1. clean W(110) surface, reaction [C4H10O3P]* + MoOCl4 → Cl* + [C4H10O3P]MoOCl3* at a full inhibitor layer of butylphosphonic acid (bound by BuPO3H2 → PC4H10O3* + ½ H2; 5.4 per nm²), less one molecule per cell,, 1.48 nm² supercell: r2SCAN+rVV10 (remark: not checked against measurements; from a constrained structure, not a true saddle; the reference layer relaxed to a lower form) E$_{TS}$ relative to the separated reactants -1.72 eV
2. OH-terminated amorphous HfO$_{2}$ (6.7 OH nm⁻²), reaction O-H* + Ru(tmm)(CO)3 → O-Ru(CO)3(tmm·H)* (Ru(tmm)(CO)3 = tricarbonyl(trimethylenemethane)ruthenium) at a full inhibitor layer of 3-hexyne (bound by hexyne + H* → C6H11*; 2.5 per nm²), less one molecule per cell,, 1.19 nm² supercell: rev-vdW-DF2//r2SCAN+rVV10 (remark: not checked against measurements; from a constrained structure, not a true saddle; one patch of a glass that a learned potential made; the true top may be higher) E$_{TS}$ relative to the separated reactants 0.71 eV, activation energy from the adsorbed state 1.40 eV, inhibitor-induced shift in transition-state energy (inhibited minus uninhibited surface, each at its best site) 0.18 eV
3. OH-terminated amorphous SiO$_{2}$ (4.1 OH nm⁻²), reaction [C7H17NO2Si]H* + MoO2Cl2 → [C7H17NO2Si]MoO2Cl* + HCl at a full inhibitor layer of (3-aminopropyl)triethoxysilane (bound by APTES + H* → SiC7H18NO2* + C2H6O; 1.4 per nm²), 1.45 nm² supercell: optB88-vdW//r2SCAN+rVV10 (remark: not checked against measurements; one patch of a glass that a learned potential made; the slab has a lower form) E$_{TS}$ relative to the separated reactants 0.35 eV, activation energy from the adsorbed state 1.37 eV, E(adsorbed products) − E(separated reactants) -0.16 eV, reaction energy from the separated reactants to the separated products 0.28 eV
4. clean Ru(0001) surface, reaction Ru(dmpd)2 → C14H21Ru* + H* (by C-H scission; Ru(dmpd)2 = bis(2,4-dimethylpentadienyl)ruthenium) at a full inhibitor layer of aniline (bound by aniline → C6H6N* + ½ H2; 1.9 per nm²), 1.57 nm² supercell: rev-vdW-DF2//r2SCAN+rVV10 (remark: not checked against measurements) E$_{TS}$ relative to the separated reactants 0.33 eV, activation energy from the adsorbed state 1.24 eV, inhibitor-induced shift in transition-state energy (inhibited minus uninhibited surface, each at its best site) 3.29 eV, E(adsorbed products) − E(separated reactants) -0.53 eV
5. amorphous Si$_{3}$N$_{4}$ with surface densities of 4.3 NH$_{2}$ and 4.3 NH per nm², reaction [C5H7O2]* + Mo(cht)(CO)3 → [C5H7O2]Mo(cht)(CO)2* + CO (Mo(cht)(CO)3 = tricarbonyl(cycloheptatriene)molybdenum) at a full inhibitor layer of acetylacetone (enol) (bound by Hacac + NH2* → C5H7O2* + NH3; 3.4 per nm²), less one molecule per cell,, 1.16 nm² supercell: HSE06-D3(BJ)//r2SCAN+rVV10 (remark: not checked against measurements; an unconfirmed saddle; its edge-sharing tetrahedra may be unusually reactive; one patch of a glass that a learned potential made; the slab has a lower form) E$_{TS}$ relative to the separated reactants 0.89 eV, activation energy from the adsorbed state 1.60 eV
6. OH-terminated amorphous Al$_{2}$O$_{3}$ (7.2 OH nm⁻²), reaction [C2H3O2]* + AlMe2(OiPr) → Me* + [C2H3O2]AlMe(OiPr)* (AlMe2(OiPr) = isopropoxodimethylaluminium) at a full inhibitor layer of acetic acid (bound by AcOH + OH* → C2H3O2* + H2O; 5.4 per nm²), less one molecule per cell,, 1.11 nm² supercell: optB88-vdW//r2SCAN+rVV10 (remark: not checked against measurements; an unconfirmed saddle; one patch of a glass that a learned potential made; the reference layer relaxed to a lower form; the slab has a lower form) E$_{TS}$ relative to the separated reactants 0.24 eV, activation energy from the adsorbed state 1.93 eV
7. bare TiN(100) surface, reaction Hf(NMe2)4 → C8H23HfN4* + H* (by C-H scission, on the surface's metal atoms; Hf(NMe2)4 = tetrakis(dimethylamido)hafnium) at a full inhibitor layer of butanal (bound by butanal → C4H7O* + ½ H2; 5.6 per nm²), less one molecule per cell,, 1.78 nm² supercell: optB88-vdW//r2SCAN+rVV10 (remark: not checked against measurements; a higher saddle may lie on the way; an unconfirmed saddle) E$_{TS}$ relative to the separated reactants 1.44 eV, activation energy from the adsorbed state 2.48 eV, inhibitor-induced shift in transition-state energy (inhibited minus uninhibited surface, each at its best site) 3.21 eV
8. clean Mo(110) surface, reaction Mo(CO)6 → Mo(CO)5* + CO* at a full inhibitor layer of trimethoxy(propyl)silane (bound by Si(nPr)(OMe)3 → SiC5H13O2* + CH2O* + ½ H2; 2.0 per nm²), 1.54 nm² supercell: rev-vdW-DF2//r2SCAN+rVV10 (remark: not checked against measurements; from a constrained structure, not a true saddle; other bonds change too; the inhibitors move aside, over an unknown barrier; the top may be a constrained point on the way into the layer) E$_{TS}$ relative to the separated reactants 0.53 eV, inhibitor-induced shift in transition-state energy (inhibited minus uninhibited surface, each at its best site) 5.15 eV